bare (111)-oriented copper surface, surface Cu atom (bonded to H and 9 Cu, and to Si of the adsorbate; 0.1 Å above the adsorbate-free surface's top heavy atom) beside the adsorbed product of the step SiH3(NiPr2) → SiH3* + NiPr2*, coverage = 1.14/nm2; PBEsol ΔSCF on r2SCAN+rVV10 geometries (remark: its lab check passed, but had no case like this; the product may have lower forms); Cu 2p3/2 BE (vs. EF, one-point calibration to experiment): 932.98 eV; copper 2p3/2 core-electron binding energy shift (ΔCEBE) from the same level in the substrate: 0.17 eV